Simulation summary

Crystal	Case	Method	Remark	Result
CH3N(CH3)CH2CHNCH adsorbed on the (100) facet of NiAl with Al as the terminating layer	-	r2SCAN+rVV10//rev-vdW-DF2	the same calculation in rev-vdW-DF2 missed its lab check	formation energy (gas-phase references: CH4, NH3, H2) 4.16 eV
an N vacancy near the interface of SiO2 on the polar faces of Al0.25Ga0.75N	5.8 Å into the Al0.25Ga0.75N from interface 2, the N face, (000-1), of Al0.25Ga0.75N against SiO2, at a site bonded to 2 Al + 2 Ga, Fermi level at the VBM of Al0.25Ga0.75N, against N2 molecules	DFT-HSE06	one site in one model; includes a wider rearrangement of the stack; not converged with the cell's size; an unsure charge correction; not checked against measurements	E^f (q = +3) -0.03 eV
SiF3 on Si-terminated TaSi2(10-12) with 3.9 Cl atoms per nm² preadsorbed	periodic surface cell of 1.53 square nanometres	optB88-vdW//rev-vdW-DF2	the same calculation in rev-vdW-DF2 missed its lab check on clean surfaces	formation energy (gas-phase references: HF, SiH4, H2) -4.58 eV; weakening of adsorption relative to the clean surface (positive if weaker) 0.04 eV
Cu(hfac) adsorbed on Al/Cu-terminated θ-CuAl2(101)	hfac: hexafluoroacetylacetonate	RPBE//rev-vdW-DF2	the same calculation in rev-vdW-DF2 missed its lab check	formation energy w.r.t. Cu(s) + H2O(g) + CH4(g) + HF(g) + H2(g) 10.62 eV
cyclo-[CCCHCHCH] on Al-terminated Ni2Al3(10-11)	-	optB88-vdW//rev-vdW-DF2	the same calculation in rev-vdW-DF2 missed its lab check	formation energy with CH4(g) and H2(g) as reference states 4.73 eV
F interstitial in amorphous Ga-Zn-O (Ga:Zn = 2:1)	site where it relaxes to a fluoride ion in the -1 charge state, F coordinated to Ga (1.89 Å) and Zn (2.16 Å), Fermi level at the CBM, relative to ½F2	DFT-HSE06	a learned potential made the glass; not checked against measurements; one site in one model	defect formation energy E^f[X^q] for q = -1 -3.29 eV
Cu(acac) adsorbed on Al/Cu-terminated η2-CuAl(001) (axes b < c < a)	acac: acetylacetonate	rev-vdW-DF2	this method missed its lab check	formation energy ΔE_f with respect to solid copper and gaseous CH4, H2O and H2 3.41 eV
interstitial C near the interface of nitrided SiO2 on the polar faces of 4H-SiC	0.6 Å into the amorphous SiO2 from interface 2, the C face, (000-1), of 4H-SiC against nitrided SiO2, bonded to 1 C + 3 Si at charge +2, bonded to 1 C + 2 Si at charge -4, Fermi level at the VBM of 4H-SiC, against graphite	HISS	one site in one model; includes a wider rearrangement of the stack; its rebonding leaves an atom further out short of a bond; the defect moves or rebonds away from this site; not checked against measurements	E^f (q = -2) 9.96 eV
adsorbed RhCl on Rh(211) with preadsorbed P at 3.7 atoms/nm²	periodic surface cell of 1.07 square nanometres	r2SCAN+rVV10//rev-vdW-DF2	the same calculation in rev-vdW-DF2 missed its lab check on clean surfaces; the slab's lower magnetic state isn't used	formation energy with Rh(s), HCl(g) and H2(g) as reference states -0.92 eV; weakening of adsorption relative to the clean surface (positive if weaker) 0.46 eV
an In vacancy near the interface of Al2O3 on cation-terminated In0.5Ga0.5As(001)	9.3 Å into the In0.5Ga0.5As from interface 2, the lower cation-terminated (001) face of In0.5Ga0.5As against Al2O3, at a site bonded to 4 As, Fermi level at the VBM of In0.5Ga0.5As, against tetragonal In	DFT-r2SCAN	one site in one model; the defect moves or rebonds away from this site; not checked against measurements	E^f (q = +3) 3.64 eV; E^f (q = +2) 3.60 eV; E^f (q = +1) 3.21 eV
interstitial O near the interface of amorphous SiO2 on amorphous InGaZnO4	4.7 Å into the amorphous InGaZnO4 from interface 1, bonded to 1 In + 1 O + 1 Zn at charge +2, bonded to 1 Ga + 1 In + 1 Zn at charge -2, Fermi level at the VBM of amorphous InGaZnO4, against O2 molecules	HISS	one site in one model; not converged with the cell's size; its depth differs with its charge; not checked against measurements	E^f (q = +1) -0.67 eV
H_i in a-In-Sn-Zn-O (In:Sn:Zn = 4:1:1)	averaged over sites, Fermi level at E_C, chemical potential from ½H2	HISS	a learned potential made the glass; not checked against measurements	defect formation energy E^f[X^q] for q = +1 -0.85 eV; formation energy of the defect with charge -1 (non-hydride configurations excluded at charge -1) 1.14 eV
SiHOC(CF3)(CHC(CF3)(O)) surface species on Ir(100)	-	optB88-vdW//rev-vdW-DF2	the same calculation in rev-vdW-DF2 missed its lab check	E_form relative to H2O, CH4, SiH4, HF and H2 gases 5.33 eV
CHCHCC adsorbed on Al/Ru-terminated RuAl(110)	-	r2SCAN+rVV10//rev-vdW-DF2	the same calculation in rev-vdW-DF2 missed its lab check; the slab's lower magnetic state isn't used	formation energy with CH4(g) and H2(g) as reference states 4.90 eV
H(ads) on tetragonal WSi2(112) with Si termination and 4.8 Cl(ads) per nm² already present	periodic surface cell of 1.24 square nanometres	r2SCAN+rVV10//rev-vdW-DF2	the same calculation in rev-vdW-DF2 missed its lab check on clean surfaces	formation energy w.r.t. H2 gas -0.34 eV; weakening of adsorption relative to the clean surface (positive if weaker) 0.35 eV
Al(CH3)2/RhAl(110) adsorption system (Al/Rh-terminated, precovered with 15.8 Rh atoms nm⁻²)	periodic surface cell of 1.01 square nanometres	RPBE//rev-vdW-DF2	the same calculation in rev-vdW-DF2 missed its lab check on clean surfaces; an adsorbed state may be short-lived	formation energy with Al(s), CH4(g) and H2(g) as reference states 0.20 eV; weakening of adsorption relative to the clean surface (positive if weaker) -0.42 eV